DFT results

At the r²SCAN level, C49 HfSi2 (pressurized to 16 GPa) shows a longest Hf bond length in the first coordination shell of 2.838 Å and a ΔV/V of -9.516 %.